DFT results

SrGe2I6 (C2/m), -2% biaxial strain in the (001) plane by HSE06 => calculated bandgap 2.95 eV